DFT results

| formula | symmetry | case | method | remark | result |
|---|---|---|---|---|---|
| IrO$_{2}$ (iridium(IV) oxide) | #205 | cadmium atom occupying an iridium lattice site (CdIr), site fraction 1/16 | r²SCAN | doubtful: the average over energy may be far from the value at the Fermi level itself, and can even change the other way | density of states within about 0.4 eV of the Fermi level 0.598 states/eV per atom |
| LaIrSb | P31m | - | OFR2 | - | density of states within about 0.4 eV of the Fermi level 0.551 states/eV per atom |
| Au$_{5}$Sb$_{3}$ | #25 | lead atom occupying an antimony lattice site (PbSb) (site 1 of 3), site fraction 1/12 | optB88-vdW | doubtful | density of states within about 0.4 eV of the Fermi level 0.362 states/eV per atom |
| Ba2Sr2Cu | P4/mmm | neutral Sr-on-Ba antisite (14-fold site), 30-atom cell | HSE12s | - | density of states within about 0.4 eV of the Fermi level 0.982 states/eV per atom |
| BaAu2In | R-3m | neutral In interstitial, 32-atom cell | HSE06 | - | density of states within about 0.4 eV of the Fermi level 0.477 states/eV per atom |
| Sc$_{2}$Se | #194 | - | r2SCAN+SOC | - | density of states within about 0.4 eV of the Fermi level 1.274 states/eV per atom |
| PtSeTe | #156 | neutral tellurium-on-platinum antisite defect (TePt) (site 5 of 5), 45 atoms per supercell | r2SCAN+D3(BJ) | - | density of states within about 0.4 eV of the Fermi level 0.329 states/eV per atom |
| Mn$_{2}$Ni$_{4}$Au$_{2}$N | #139 | - | PBEsol | not the ground state | density of states within about 0.4 eV of the Fermi level 0.666 states/eV per atom; spin polarisation near the Fermi level -18.22 %; largest spin moment on one atom 3.016 μB |
| Sc$_{6}$As$_{5}$Se | #12 | neutral interstitial scandium (Sc$_{i}$), 36 atoms per supercell | r2SCAN+rVV10 | - | density of states within about 0.4 eV of the Fermi level 0.367 states/eV per atom |
| AlCoNiCu | #47 | - | TM | - | density of states within about 0.4 eV of the Fermi level 0.727 states/eV per atom; spin polarisation near the Fermi level -45.94 %; largest spin moment on one atom 0.879 μB |
| Sc$_{7}$P$_{3}$ | #186 | - | PBEsol | - | density of states within about 0.4 eV of the Fermi level 0.996 states/eV per atom |
| Sc$_{2}$TiPt$_{9}$ | #123 | neutral scandium vacancy (VSc), 24 atoms per supercell | BEEF-vdW | - | density of states within about 0.4 eV of the Fermi level 0.716 states/eV per atom |
| CrRh$_{2}$ | #141 | - | vdW-DF | - | density of states within about 0.4 eV of the Fermi level 1.007 states/eV per atom; spin polarisation near the Fermi level 33.23 %; largest spin moment on one atom 1.869 μB |
| Mo$_{2}$PtAl$_{9}$ | #146 | - | r2SCAN+SOC | - | density of states within about 0.4 eV of the Fermi level 0.373 states/eV per atom |
| Zr$_{3}$C$_{2}$ | #166 | - | PBEsol | - | density of states within about 0.4 eV of the Fermi level 0.531 states/eV per atom |
| BaTaRuAs$_{2}$ | #119 | tin atom occupying an arsenic lattice site (SnAs), site fraction 1/10 | HSE06 | - | density of states within about 0.4 eV of the Fermi level 0.345 states/eV per atom |